First-principles data

| formula | symmetry | system | method | remark | result |
|---|---|---|---|---|---|
| cubic molybdenum | Im-3m | self-supporting film (orientation (110), thickness 0.67 nm), 3 atomic planes, ordered array of 7.1 Cl adatoms per nm² on the upper surface | r2SCAN | this method missed its lab check on elements' work functions | work function (mean of the top and bottom faces) 4.63 eV |
| cubic cobalt disilicide | Fm-3m | self-supporting film (orientation (110), thickness 0.75 nm), 4 atomic planes, ordered array of 5 O adatoms per nm² on the upper surface | r2SCAN | this method missed its lab check on elements' work functions | work function (mean of the top and bottom faces) 5.24 eV |
| cubic titanium nitride | Fm-3m | free-standing [100] NW (diameter 0.83 nm), 24 atoms/cell, cell formula Ti12N12 | r2SCAN | this method missed its lab check on elements' work functions | work function 2.64 eV |
| Sb/1H-TaS2 free-standing monolayer with one S2 double vacancy, both S atoms of a column removed (one Sb atom) | - | as-landed position, N_sheet = 46 with PBC | rev-vdW-DF2 | - | work function (on the atom's side) 5.88 eV |
| cubic silver | Fm-3m | self-supporting film (orientation (111), thickness 1.9 nm), number of atomic layers N = 8 | PBEsol on rescaled r²SCAN geometries | this method missed its lab check on elements' work functions | work function 4.64 eV |
| an adlayer of SiH on Si-terminated tetragonal MoSi2(112) | - | 1.24 nm² cell | rev-vdW-DF2 | lies above a mixture of thinner and denser layers in rev-vdW-DF2 | work function (2.4 per nm²) 4.44 eV; mean Bader charge per adsorbate (2.4 per nm²) 0.01 e |
| hexagonal ruthenium | P6_3/mmc | self-supporting film (orientation (10-10), thickness 2.35 nm), 20-atomic-layer slab, Ru-terminated on both sides with an unrelaxed first interlayer spacing of 0.78 Å | RPBE on rescaled r²SCAN geometries | this method missed its lab check on elements' work functions | work function 4.59 eV |
| coherent epitaxial Pd layer on clean TiN(100) | - | 2 ML thick | r²SCAN+rVV10 | - | work function 5.15 eV; shortest distance from the first layer to substrate N 2.07 Å; Bader charge per atom of the first layer -0.14 e; magnitude of the top layer's Hirshfeld spin moment per atom 0.00 μB; top layer's d-band centre relative to the Fermi level -1.36 eV |
| Cu(111) slab with a CHC adsorbate layer | - | 0.9 nm² surface supercell | rev-vdW-DF2 | at best metastable in rev-vdW-DF2 | work function (10.0 per nm²) 3.25 eV; mean Bader charge per adsorbate (10.0 per nm²) -0.46 e |
| Cl-covered Pt(110) at a coverage of 2.3 Cl atoms/nm², starting from the clean surface | - | surface unit cell of 0.87 nm² | rev-vdW-DF2//r²SCAN+rVV10 | its electronic state is in doubt; r2SCAN+rVV10 missed its lab check on level shifts; r2SCAN+rVV10's magnetism here may be an artefact | work function 5.69 eV; change in work function from the unmodified surface 0.12 eV |
| NH2 adlayer on the Al/Ir-terminated IrAl(110) surface | - | 1.02 nm² surface supercell | rev-vdW-DF2 | - | work function (1.0 per nm²) 4.77 eV; mean Bader charge per adsorbate (1.0 per nm²) -0.59 e; work function (3.9 per nm²) 3.84 eV; mean Bader charge per adsorbate (3.9 per nm²) -0.62 e; work function (5.9 per nm²) 3.21 eV; mean Bader charge per adsorbate (5.9 per nm²) -0.63 e |
| clean RuAl(110) surface after uptake of 12.0 F atoms/nm² | - | surface unit cell of 1.00 nm² | RPBE//r²SCAN+rVV10 | a rebuilt layer, which a real surface needn't reach; r2SCAN+rVV10 missed its lab check on level shifts; r2SCAN+rVV10's magnetism here may be an artefact | work function 4.96 eV; change in work function from the unmodified surface 0.38 eV |
| cubic rhodium | Fm-3m | self-supporting film (orientation (111), thickness 1.76 nm), 8 atomic planes, ordered array of 8 F adatoms per nm² on the upper surface | PBEsol on rescaled r²SCAN geometries | this method missed its lab check on elements' work functions | work function (mean of the top and bottom faces) 5.96 eV |
| bare tungsten(110) | - | inhibitor layer of hexanethiol (bound by HexSH → C6H13S* + ½ H2), 1.48 nm² periodic slab, molecular surface concentration 0.7 nm⁻² | r²SCAN+rVV10 | - | work function 4.08 eV |
| tetragonal titanium trialuminide | I4/mmm | free-standing [100] NW (diameter 0.65 nm), D022 structure, 8 atoms per repeat, as Al6Ti2 | RPBE on rescaled r²SCAN geometries | this method missed its lab check on elements' work functions | work function 3.95 eV |
| adlayer of atomic N on Ru/Si-terminated CsCl-type RuSi(110) | - | 0.97 nm² surface supercell | rev-vdW-DF2 | - | work function (1.0 per nm²) 5.21 eV; mean Bader charge per adsorbate (1.0 per nm²) -1.38 e |